Crystal	Symmetry	Functional	Remark	ΔE vs. P-6 order [meV per atom]
hexagonal CaMgCuS3	P-62m	DFT (r2SCAN)	doubtful: it includes the strain energy of another functional's geometry	6.739